Simulation summary

At the PBE+D3(BJ) level, Mo2SSe3 in P-3m1 (P-3m1 order with 20% unlike pairs) shows an energy relative to the P3m1 order of 1.080 meV/atom.

At the PET-OMAD-S+D3(BJ) (machine-learned potential) level, hexagonal MoSSe in #187 shows an energy relative to the P3m1 order of 3.381 meV/atom.

At the r²SCAN level, trigonal NbTaHfC3 in #164 (P-3m1 configuration, 33% heteroatomic pairs) (remark: doubtful: it includes the strain energy of another functional's geometry) shows an energy relative to the P3m1 order of 3.817 meV/atom.

According to r2SCAN+rVV10, Al4TeSe2S in P31m (remark: doubtful: it includes the strain energy of another functional's geometry) has an energy relative to the P3m1 order of -28.29 meV/atom.